r2SCAN meta-GGA predicts that the (041) surface of TiFe2Co5 (Pbam) has a surface energy per unit area of 2.36 J m-2.
r2SCAN meta-GGA predicts that the Sc2O(01-11) surface (P-3m1, trigonal) has a surface energy per unit area of 1.05 J m-2.